Computed values

orthorhombic Mo3V5 (Cmmm); DFT-r2SCAN; volume: 14.1 Å³/atom
monoclinic Mo2CoSb2O10 (C2/c); r2SCAN+U; volume: 13.4 Å³/atom
monoclinic Ta2Nd2O7Cl2 (C2/m); DFT-r2SCAN; volume: 14.7 Å³/atom
monoclinic Pu2LiRb3S6 (C2/m); r2SCAN+rVV10; volume: 26.8 Å³/atom
trigonal SnNbTiC (P-3m1); DFT-r2SCAN; volume: 15.4 Å³/atom
Y3MoC3 (Cmcm); DFT-r2SCAN; volume: 17.2 Å³/atom
tetragonal V3Tl4F10 (I4/mmm); r2SCAN+U; volume: 15.7 Å³/atom
CrPd2Au6 (C2/m); DFT-r2SCAN; volume: 16.6 Å³/atom